First-principles data

1. the gas-phase dissociative ionization e⁻ + MnOBr2 → MnOBr + Br⁺ + 2 e⁻: r2SCAN-D4//ωB97X-D3(BJ) (remark: not checked against measurements) 0 K thermochemical threshold energy 14.81 eV
2. gas-phase dissociative ionization e⁻ + ScCl2(NEtMe) → ScCl2⁺ + NEtMe + 2 e⁻: B2GP-PLYP-D3(BJ)//ωB97X-D3(BJ) (remark: not checked against measurements) 0 K thermochemical threshold energy 11.10 eV
3. CdS (P6_3mc), Fe substituting for Cd at the I2 intrinsic stacking fault on (0001), charge state +1: PBEsol on r2SCAN geometries (remark: not checked against measurements) dopant segregation energy at the site closest to the fault plane, taken from the side of the polar fault with the lower dopant energy, negative values meaning segregation is favored 0.040 eV, dopant segregation energy at the most favorable site near the fault, taken from the side of the polar fault with the lower dopant energy, negative values meaning segregation is favored 0.013 eV
4. F⁺ fragment ion production via e⁻ + GaF(OH)2 → Ga(OH)2 + F⁺ + 2e⁻ in the gas phase: ωB97M-V//ωB97X-D3(BJ) (remark: not checked against measurements) 0 K thermochemical threshold energy 22.73 eV
5. amorphous TiO2 film surface with an areal OH density of 4.1/nm², reaction Ru(tmm)(CO)3 → Ru(tmm)(CO)2* + CO (Ru(tmm)(CO)3 = tricarbonyl(trimethylenemethane)ruthenium) at a full inhibitor layer of acetic acid (bound by AcOH + OH* → C2H3O2* + H2O; 4.1 per nm²), less one molecule per cell,, A = 1.46 nm² per cell: r2SCAN+rVV10 (remark: not checked against measurements; one patch of a glass that a learned potential made) reaction energy from the separated reactants to the adsorbed products 0.58 eV, E(separated products) − E(separated reactants) 0.85 eV
6. tetragonal (P42/nmc) ZrO2, clamped to the polar phase's (111) plane at -3% biaxial strain, in its own lowest orientation: DFT (LDA) (remark: not checked against measurements) average high-frequency dielectric constant ε_∞ 5.53
7. bare CoSi2(111), ending in a Si-Co-Si trilayer, Cl atom (in Cl2W; bonded to W, and to Si of the surface) of reacted WCl5 (split into Cl2W (on Co and Si), 2 × Cl (on Si) and Cl (on Co and Si)), coverage 0.91 per nm²: r2SCAN on r2SCAN+rVV10 geometries (remark: other products may be lower) ground-state partial charge on Cl from Bader analysis -0.66 e, Cl Bader charge (core-hole state, incl. hole charge) -0.07 e, ΔN_Bader of the adsorbate (core-hole state minus ground state, overestimates charge transfer) 0.65
8. otherwise H-covered Si(001)-2×1 with rebonded SB steps, reaction Ge2H6(g) → GeH3* + GeH3* (dissociative adsorption) at the two atoms of the upper terrace's last dimer (bare Si and bare Si), 4.73 nm² cell: r2SCAN+rVV10 zero-point correction to E_a from the adsorbed state -0.06 eV, zero-point vibrational contribution to the energy of the activated complex, relative to the separated reactants -0.05 eV, zero-point energy correction to the adsorption energy before reaction 0.01 eV
9. gas-phase reaction GaF3 + HCl → GaClF2 + HF: ωB97X-D3(BJ) reacting Ga-F bond length in reactant 1 1.73 Å, Mayer bond index for the Ga-F bond that reacts in the first reactant 1.06, Hirshfeld stockholder charge of the first reactant's gallium atom 0.83 e, length of the reacting H–Cl bond in the second reactant 1.28 Å, MBO(H–Cl) for the reacting bond in the second reactant 0.99
10. Mg-doped monoclinic HfO2 (P21/c) with Mg on 6.25% of cation sites and charge-compensating vacancies on 3.12% of O sites, on a (001) polar-phase template at 0% epitaxial strain, in its own energetically favored orientation, one Hf30Mg2O62 quasirandom configuration: DFT (LDA) (remark: not checked against measurements) pseudocubic lattice parameter, shortest axis 4.982 Å, intermediate pseudocubic lattice parameter 5.156 Å, max(a_pc, b_pc, c_pc) 5.218 Å
11. hexagonal close-packed Ti, Au_Ti: DFT-r2SCAN (remark: the same calculation in PBEsol missed its lab check) trace of the relaxation volume tensor -1.8 Å³, biaxial strain coefficient of the formation energy, (001) plane, tensile strain positive 41 meV/%, dE_f/dε (uniaxial stress ∥ [100], tensile ε > 0) 13 meV/%
12. polar orthorhombic (Pca21) ZrO2 with Ce on 12.5% of the cation sites, (001) layer biaxially strained by 0%, one Zr28Ce4O64 quasirandom cell, no configurational averaging: HSE06 on r2SCAN+rVV10 geometries (remark: not checked against measurements) theoretical energy band gap (counting any defect levels) 3.87 eV
13. free pair of neutral oxygen and selenium atoms, lowest-lying state found, classical elastic scattering, repulsive part of the interaction, vs. relative kinetic energy: scalar-relativistic PBE0 (remark: not checked against measurements) transport cross section at 100 eV 2.49 Å², transport cross section at 300 eV 1.50 Å², transport cross section at 1000 eV 0.701 Å², transport cross section at 3000 eV 0.312 Å²
14. amorphous InGaO_x (In/Ga = 1/5), O atom (bonded to 1 In and 3 Ga; 2.59 Å from the defect) at interstitial H (charge -1; as H on metal; nearest metals Ga at 1.7 Å, In at 2.0 Å, Ga at 3.1 Å, Ga at 3.2 Å and Ga at 3.2 Å): LAK on r2SCAN geometries (remark: such values missed their lab check; a learned potential made the glass; usually not the lowest form at this charge; includes a lasting rearrangement of the glass; the sign means little, as η is near 1) ¹⁷O quadrupole coupling constant (C_Q) 1.53 MHz
15. the gas-phase reaction CH3NHCHCH2 → CH3NCHCH2 + H: a collision-limit estimate on r2SCAN-D4//PBE0-D3(BJ) with Lindemann falloff (remark: not checked against measurements) log10 of the upper-bound first-order rate constant (s⁻¹) at 300 °C under 100 Pa of N2 -14.1
16. gas-phase dissociative ionization e⁻ + GaMe2(NHMe) → GaMe2⁺ + NHMe + 2 e⁻: CCSD(T)//ωB97X-D3(BJ) (remark: not checked against measurements) 0 K thermochemical threshold energy 9.75 eV